When Ba2CuZn(0001) surface (P63/mmc) is calculated with r2SCAN+rVV10, the surface energy γ is 0.28 J m-2.

We ran DFT (r2SCAN) on the (010) surface of NpSc5Ru6 (Cmmm) (remark: on (010), with the saddle 0.73 eV below the gas) and found that its activation barrier Ea for dissociative adsorption of H2O(g) calculated with the r2SCAN functional is 0.00 eV.

We ran r2SCAN+rVV10 on Zn3Al2S6(10-10) surface (R3) and found that its surface energy γ is 0.78 J m-2.

We ran hybrid DFT (HSE06) on CuCd2InS4 (I-42m) and found that its calculated minimum direct energy gap is 1.46 eV and its calculated band gap in the presence of spin-orbit coupling is 1.45 eV.